Simulation summary

* tetragonal MgTaPd6 [P4/mmm, no. 123]: HSE06 hybrid DFT formation energy -0.7 eV per atom
* Ag2HfBr5Cl [Cm]: PET-OMAD-S+D3(BJ) (machine-learned potential) formation energy -1.1 eV per atom
* trigonal BaRhO6I [P312, no. 149]: SCAN+rVV10 formation energy -1.5 eV per atom
* orthorhombic Ti3Ta [Cmcm, no. 63]: HSE06 hybrid DFT formation energy 0.1 eV per atom